Simulation summary

HSEsol gives vanadium incorporated on the tantalum sublattice in ZrTi2TaN4 (space group P2/m) (sublattice concentration 1/4) a density of states within about 0.4 eV of the Fermi level of 0.288 states/eV per atom, a spin polarisation near the Fermi level of -4.38 % and a largest spin moment on one atom of 1.936 μB.
optB88-vdW gives tin incorporated on the germanium sublattice in La2Ir4GeAs3 (space group P-4m2) (sublattice concentration 1/4) (remark: doubtful: it includes the strain energy of another functional's geometry) a substitution energy of 0.83 eV.
PET-OMAD-S (machine-learned potential) gives the (100) surface of Pt5Cu2Ga (space group Pbam) (film thickness 5.4 Å) a surface energy of 1.99 J/m2.
HSE06 hybrid DFT predicts that the (100) surface of Ni6SnSe2 (space group I4mm) (film thickness 5.5 Å) has a density of states within about 0.2 eV of the Fermi level of 0.365 states/eV per atom.
HSE06 hybrid DFT predicts that the (010) surface of Ca3Ga2Ge2 (space group Immm) (film thickness 6.7 Å) (remark: doubtful) has a density of states within about 0.2 eV of the Fermi level of 0.356 states/eV per atom.
SevenNet-0 (machine-learned potential) gives CaMg2Cu4 (space group I4/mcm) a shear modulus (Hill average) of 11.97 GPa, a Young's modulus (Hill average) of 33.77 GPa, an elastic constant C11 of 86.20 GPa, an elastic constant C12 of 46.46 GPa, an elastic constant C13 of 50.67 GPa and an elastic constant C33 of 100.6 GPa.
r2SCAN meta-GGA gives neutral antisite vanadium on the nickel sublattice in V2NiCu (space group P4/mmm) (36-atom simulation cell) a density of states within about 0.4 eV of the Fermi level of 1.036 states/eV per atom.
HSE06 hybrid DFT gives a neutral Se-on-Ag antisite in RaAg2SnSe4 (space group I222) (32-atom cell, from the pure elements) (remark: doubtful: it includes the strain energy of another functional's geometry) a formation energy of 1.50 eV.
r2SCAN meta-GGA gives germanium incorporated on the phosphorus sublattice in Sc6P2As3Sb (space group C2/m) (sublattice concentration 1/6) a lattice constant a of 16.95 Å, a lattice constant b of 3.883 Å, a lattice constant c of 7.813 Å, a mean distance from the doped site to its 6 nearest neighbours of 2.750 Å and a change in volume per atom of 0.596 %.
HSE06 hybrid DFT predicts that the (11-20) surface of CoPtNiSi3 (space group R3m) (film thickness 3.7 Å) (remark: doubtful: the cells may differ in a second way, such as a distortion that only some of them made, so their differences needn't come from the stated change) has a work function of 5.01 eV.
r2SCAN meta-GGA predicts that a neutral cadmium monovacancy in CdOsF6 (space group R-3) (32-atom simulation cell, with respect to the elemental phases) (remark: doubtful: the run may have ended in a false, metastable or unconverged electronic or spin state) has a formation energy of 1.72 eV.
OFR2 gives a neutral Pt vacancy (site 2 of 4) in Mg2Pt9Ga (space group P4/mmm) (24-atom cell) a density of states within about 0.4 eV of the Fermi level of 0.693 states/eV per atom.
MACE-MPA-0 (machine-learned potential) gives titanium incorporated on the zirconium sublattice in Zr2MoFe3 (space group R-3m) (sublattice concentration 1/12) a substitution energy of 0.12 eV.
r²SCAN+D3(BJ)-ATM gives a neutral indium self-interstitial in Au4In2Sb (space group P2_1/m) (28-atom simulation cell, with respect to the elemental phases) (remark: doubtful: it includes the strain energy of another functional's geometry) a formation energy of 0.67 eV.
DFT (PBEsol) predicts that the (001) surface of TaV2Ge6 (space group C222) (film thickness 19.8 Å) has a density of states within about 0.2 eV of the Fermi level of 0.611 states/eV per atom, a spin polarisation near the Fermi level of -4.37 % and a largest spin moment on one atom of 1.172 μB.
DFT (PBEsol) gives nickel incorporated on the gallium sublattice in gallium(III) nitride (sublattice concentration 1/18) a net spin moment of the cell of 3 μB and a largest spin moment on one atom of 1.605 μB.
DFT (PBEsol) gives N substituting for O (site 5 of 5) in Ba2NiTe4O10Cl2 (space group P-1) (1 in 20) (remark: doubtful: the cell isn't fully relaxed) a substitution energy of 3.63 eV.
HSE12+SOC gives the (110) surface of MgYAuAg (space group F-43m) (film thickness 9.7 Å) (remark: doubtful: it includes the strain energy of another functional's geometry) a surface energy of 1.02 J/m2.
r2SCAN meta-GGA predicts that CoS2Cl2 (space group C2/m) has a shortest distance between two atoms of 2.035 Å.
r2SCAN meta-GGA gives bismuth incorporated on the selenium sublattice (next to 3 Cd and 3 Mg) in MgCd2SSe2 (space group P3m1) (sublattice concentration 1/18) a substitution energy of 3.32 eV.
r2SCAN meta-GGA predicts that neutral antisite titanium on the strontium sublattice in SrTiF5 (space group C2/c) (28-atom simulation cell) has a mean outward shift of the defect site's first shell of neighbours of -0.177 Å and a largest shift of a host atom of 0.385 Å.
HSE06 hybrid DFT gives Mo2Ir5Pt (space group Amm2) (remark: doubtful: it includes the strain energy of another functional's geometry) an energy of mixing from MoIr3 and MoPt3 in the P63/mmc structure of 43.55 meV/atom.
r²SCAN+D3(BJ) predicts that a sheet of C3NH5Br (space group P-1) (1 layer) has an electron affinity of 2.91 eV.
r²SCAN+D3(BJ) predicts that a freestanding sheet of gadolinium tritelluride (space group Cmcm) (1 monolayer) has a net magnetic moment of 1.75 μB/atom.